* Sn₂CuPd (space group Pnnm), using the AuCuSn₂ cell parameters: WC average DOS within approximately ±0.2 eV of the Fermi level 0.437 states/eV per atom
* K₃SI (space group R3): GW (G0W0@PBE) calculated Eg (direct) 3.489 eV
* ReScSr₂O₆ (space group Fm3̄m), ε_biax = +1.5% in the (001) plane: r²SCAN (remark: doubtful) spin polarization near EF 99.56 %, max. atomic spin moment ms 1.560 μB
* CuW (space group Pm3̄m): GGA-PBE crystallographic density Dx 14.67 g/cm3, average nearest-neighbor distance 2.630 Å, unit-cell parameter a 3.037 Å, mean bond length between the Cu site and its 8 nearest neighbours 2.630 Å
* α-gallium arsenate, uniaxial strain ε = -2.4% along [112̄0]: GGA-PBEsol mean transverse normal strain 0.649 %
* LiInO (space group Pmmm), pressure: 9 GPa: WC average DOS within approximately ±0.4 eV of the Fermi level 0.140 states/eV per atom
* In5P2As3 (space group Imm2), +1.5% biaxial strain in the (010) plane, other dimensions held: r²SCAN strain-induced change in total energy 5.409 meV/atom, mean in-plane stress (negative in compression) 2.068 GPa
* ordered Ca₀.₅Ba₀.₅TiO₃ (space group Pmm2): optB88-vdW (remark: doubtful: it includes the strain energy of another functional's geometry) ΔEf -3.45 eV atom⁻¹